With r2SCAN+rVV10, we obtain for a-Hf0.9Al0.1OxNy (N/(N+O) = 0.45) (remark: a learned potential made the glass; this method failed its lab check; its conductivities tend to be low) a Allen-Feldman thermal conductivity at 300 K of 0.788 W/(m K) and a thermal diffusivity at 300 K of 0.324 mm²/s.
Calculations on a-Ta2O5-ZrO2-Al2O3 (30.5 mol% ZrO2 and 11.9 mol% Al2O3, balance Ta2O5) with r2SCAN+rVV10 (remark: a learned potential made the glass; this method failed its lab check; its conductivities tend to be low) yield a Allen-Feldman thermal conductivity at 300 K of 0.739 W/(m K) and a thermal diffusivity at 300 K of 0.324 mm²/s.
With r2SCAN+rVV10, we obtain for amorphous ZnO/Ga2O3-doped SnO2 (14.1 mol% ZnO and 8.7 mol% Ga2O3) (remark: a learned potential made the glass; this method failed its lab check; its conductivities tend to be low) a Allen-Feldman thermal conductivity at 300 K of 0.803 W/(m K) and a thermal diffusivity at 300 K of 0.325 mm²/s.
Calculations on a-SiO2-La2O3-TiO2 (22 mol% La2O3 and 9.8 mol% TiO2, balance SiO2) with r2SCAN+rVV10 (remark: a learned potential made the glass; this method failed its lab check; its conductivities tend to be low) yield a Allen-Feldman thermal conductivity at 300 K of 0.644 W/(m K) and a thermal diffusivity at 300 K of 0.324 mm²/s.
With r2SCAN+rVV10, we obtain for a-Si0.77Y0.23O1.885 (remark: a learned potential made the glass; this method failed its lab check; its conductivities tend to be low) a Allen-Feldman thermal conductivity at 300 K of 0.735 W/(m K) and a thermal diffusivity at 300 K of 0.402 mm²/s.
With r2SCAN+rVV10, we obtain for a-Si0.5Te0.5O2 (remark: a learned potential made the glass; this method failed its lab check; its conductivities tend to be low) a Allen-Feldman thermal conductivity at 300 K of 0.590 W/(m K) and a thermal diffusivity at 300 K of 0.306 mm²/s.
With r2SCAN+rVV10, we obtain for a-Ge22Sb31Se47 (remark: a learned potential made the glass; this method failed its lab check; its conductivities tend to be low) a Allen-Feldman thermal conductivity at 300 K of 0.161 W/(m K) and a thermal diffusivity at 300 K of 0.118 mm²/s.
With r2SCAN+rVV10, we obtain for a-Al0.51Si0.49OxNy (N/(N+O) = 0.43) (remark: a learned potential made the glass; this method failed its lab check; its conductivities tend to be low) a Allen-Feldman thermal conductivity at 300 K of 1.29 W/(m K) and a thermal diffusivity at 300 K of 0.597 mm²/s.